Computed values

InGaSb2 in P3m1 | PET-MAD-S 1.6 (machine-learned potential) | volume 32 Å³ per atom